Calculated properties

| crystal | case | method | remark | (2+/+) defect level above the top of the valence band [eV] | (2+/+) defect level below the bottom of the conduction band [eV] | (+/0) defect level above the top of the valence band [eV] | donor ionization energy (+/0) [eV] |
|---|---|---|---|---|---|---|---|
| B1 cadmium oxide | Cd interstitial (Cd<sub>i</sub>) | HSE06 | further charges may be stable | 0.87 | 0.03 | 0.90 | 0.00 |